Q: What does r²SCAN give for trigonal CoPdFeNi (space group P31m) (remark: doubtful: it includes the strain energy of another functional's geometry)?
A: The energy of mixing from NiFe2Co and NiPd2Co in the P-6m2 structure is -50.19 meV/atom.